DFT results

At the PBEsol level, V_Au⁰ (next to 2 Mg, 6 Y and 1 Zn) in monoclinic intermetallic Mg2Y3Au3Zn (Cm, no. 8) (27-atom cell) (remark: doubtful: it relaxed to a cell whose proportions differ from the given one's by over 8%) shows a near-Fermi-level density of states (DOS, window half-width ≈ 0.4 eV) of 0.718 states/eV per atom.
According to MS0, O_N (site 1 of 4) in rhombohedral ordered Zr0.375Ti0.625N (R-3m, no. 166) (4.17% O) has a near-Fermi-level density of states (DOS, window half-width ≈ 0.4 eV) of 0.378 states/eV per atom.
At the r2SCAN+rVV10 level, cubic intermetallic TiIrAl3 (Pm-3m, no. 221) shows a near-Fermi-level density of states (DOS, window half-width ≈ 0.4 eV) of 0.602 states/eV per atom, a spin polarization ratio near the Fermi energy of 50.75 % and a largest on-site spin moment of 1.000 μB.
At the r2SCAN+SOC level, Zn_i⁰ in trigonal ordered Ba0.5Sr0.5ZnSi0.5Sn0.5 (P3m1, no. 156) (24-atom cell) shows a near-Fermi-level density of states (DOS, window half-width ≈ 0.4 eV) of 0.304 states/eV per atom.
According to r2SCAN+SOC, tetragonal Pd7SiAl8 (I4/mmm, no. 139) (close pair) has a near-Fermi-level density of states (DOS, window half-width ≈ 0.4 eV) of 0.257 states/eV per atom.
According to TM, Bi_Ta in hexagonal Ta2WVS8 (tantalum tungsten vanadium sulfide) (P-6m2, no. 187) (1 in 6) has a near-Fermi-level density of states (DOS, window half-width ≈ 0.4 eV) of 0.379 states/eV per atom and a largest on-site spin moment of 0.902 μB.
At the MN15-L level, a neutral Te interstitial in Y10Sn3Te3 (P-62m) (32-atom cell) shows a near-Fermi-level density of states (DOS, window half-width ≈ 0.4 eV) of 0.755 states/eV per atom.
According to PBEsol, Pt substituting for Ni (site 3 of 4) in PdNi7 (P4/mmm) (7.14% Pt) has a near-Fermi-level density of states (DOS, window half-width ≈ 0.4 eV) of 1.498 states/eV per atom, a spin polarization ratio near the Fermi energy of -60.63 %, a total magnetic moment per cell of 9.181 μB and a largest on-site spin moment of 0.713 μB.
At the EV93 level, orthorhombic intermetallic YCoSn (Pnma, no. 62) shows a near-Fermi-level density of states (DOS, window half-width ≈ 0.4 eV) of 0.748 states/eV per atom.
At the r²SCAN level, orthorhombic Co5GaBC (Imm2, no. 44) shows a near-Fermi-level density of states (DOS, window half-width ≈ 0.4 eV) of 0.613 states/eV per atom, a spin polarization ratio near the Fermi energy of -34.44 % and a largest on-site spin moment of 1.861 μB.
At the r²SCAN level, a neutral Sc vacancy (next to 10 Sc and 2 Y) in YSc7 (Fm-3m) (32-atom cell) shows a near-Fermi-level density of states (DOS, window half-width ≈ 0.4 eV) of 1.807 states/eV per atom.
According to GAM, Al_Si in tetragonal PuRh2Si2 (plutonium rhodium silicide) (I4/mmm, no. 139) (1 in 10) (remark: not the ground state) has a near-Fermi-level density of states (DOS, window half-width ≈ 0.4 eV) of 1.484 states/eV per atom, a spin polarization ratio near the Fermi energy of 70.96 %, a total magnetic moment per cell of 28.99 μB and a largest on-site spin moment of 5.309 μB.
According to mBEEF, hexagonal Zr3Hf3Ge2P (P-62m, no. 189) has a near-Fermi-level density of states (DOS, window half-width ≈ 0.4 eV) of 0.374 states/eV per atom.
According to r²SCAN, In_Ga in tetragonal intermetallic SrAu2ZnGa (I-4m2, no. 119) (1 in 5) has a near-Fermi-level density of states (DOS, window half-width ≈ 0.4 eV) of 0.441 states/eV per atom.
At the AM05 level, tetragonal intermetallic Hf2Pd9Sn (P4/mmm, no. 123) shows a near-Fermi-level density of states (DOS, window half-width ≈ 0.4 eV) of 0.168 states/eV per atom.
At the HISS level, C_i⁰ in alpha-WP2 (36-atom cell) shows a near-Fermi-level density of states (DOS, window half-width ≈ 0.4 eV) of 0.189 states/eV per atom.